Q: What does RPBE give for FePtPdNi (space group Pmmm)?
A: The DOS within ~0.2 eV of E_F is 0.812 states/eV per atom, the average v_F is 3.288 10⁵ m/s, the spin polarization around the Fermi energy is -54.03 % and the maximum spin magnetic moment on a single atom is 3.121 Bohr magnetons.

Q: What does PBEsol give for CuAl3 (space group C2/m) (+2.4% uniaxial strain along [100])?
A: The DOS within ~0.2 eV of E_F is 0.354 states/eV per atom, the strain energy is 1.576 meV per atom and the uniaxial stress (tension positive) is 1.294 GPa.